DFT results

HSE06@PBE predicts that rock-salt CaS (Fm-3m) (-1.2% uniaxial strain along [001]) has a theoretical Eg (direct) of 4.368 eV. As measured, unstrained CaS (Fm-3m) has a smallest direct gap of 5.3 eV.

GFN1-xTB (tight binding) predicts that ordered Ge0.25Si0.75 (P3m1) (under biaxial strain of -1% in the (0001) plane) has a theoretical Eg (direct) of 0.749 eV.

HSE06 hybrid DFT gives cubic BAs a theoretical Eg (direct) of 4.139 eV. As measured, BAs (F-43m) has a smallest direct gap of 4.12 eV (298 K, ellipsometry).

DFT (PBEsol) gives NiHfGe (F-43m) (at the lattice parameters of TiNiGe) a theoretical Eg (direct) of 1.133 eV.

GW (G₀W₀@LDA) predicts that antifluorite Rb2S (Fm-3m) (+2.25% uniaxial strain along [001]) has a theoretical Eg (direct) of 3.853 eV.

HSE06@PBE gives ordered Ga0.5Al0.5N (P3m1) (under biaxial strain of +1% in the (0001) plane) a theoretical Eg (direct) of 4.120 eV.

DFT-LDA predicts that YKO2 (R-3m) (at the lattice parameters of KLaO2) has a theoretical Eg (direct) of 3.373 eV.

GW (G₀W₀@PBE) gives PtS (P42/mmc) (at 7.5 GPa) a theoretical Eg (direct) of 0.820 eV. As measured, PtS (P42/mmc) at ambient pressure has an optical gap of 0.8 eV (300 K, direct).